Calculated properties

[GGA-PBE] MnP-type PdSi (remark: doubtful: it includes the strain energy of another functional's geometry): formation energy = -0.5 eV/atom [expt.: formation enthalpy = -57.7 kJ/mol (298 K)]
[WC] ZrTiSi2 (Pmc21), 4 + 4 superlattice (remark: doubtful: it includes the strain energy of another functional's geometry): formation energy = -0.9 eV/atom
[GGA-PBEsol] Mg3O2S (P-3m1): formation energy = -2.1 eV/atom
[PET-OMat-S (machine-learned potential)] HfTe2, freestanding sheet (remark: doubtful: it includes the strain energy of another functional's geometry): formation energy = -0.8 eV/atom
[MACE-MPA-0 (machine-learned potential)] La2Pt4AlGeSi2 (P21/m), 2 + 2 superlattice: formation energy = -1.1 eV/atom
[GGA-PBE] TiRu2Al (P4/mmm): formation energy = -0.7 eV/atom
[PBE+D3] Ca2Mg2As2IBr (Pmm2), 1 + 1 superlattice: formation energy = -1.0 eV/atom
[GGA-PBEsol] wurtzite GaSb (P63mc): formation energy = -0.1 eV/atom [expt.: GaSb (F-43m): formation enthalpy = -41.8 kJ/mol (298 K)]
[revPBE] In4AlGaSb6 (P3m1), 2 + 2 superlattice (remark: doubtful: it includes the strain energy of another functional's geometry): formation energy = -0.1 eV/atom
[r²SCAN] LiSbS2 (P4/mmm): formation energy = -0.7 eV/atom
[r2SCAN+rVV10] BaSrCa2N2Cl2 (R3m), 1 + 1 superlattice: formation energy = -1.8 eV/atom
[GGA-PBE] BaTaO3 (Pm-3m) (remark: doubtful: it includes the strain energy of another functional's geometry): formation energy = -2.9 eV/atom
[GGA-PBEsol] PbSiSnGe (Pm), 1 + 1 superlattice: formation energy = 0.3 eV/atom
[GGA-PBEsol] beta-LiAg (Pm-3m): formation energy = -0.2 eV/atom
[SevenNet-l3i5 (machine-learned potential)] KNaTaNbO6 (R3), 2 + 2 superlattice: formation energy = -2.5 eV/atom
[GGA-PBE] ZnSnO3 (R3m) (remark: doubtful: it includes the strain energy of another functional's geometry): formation energy = -1.4 eV/atom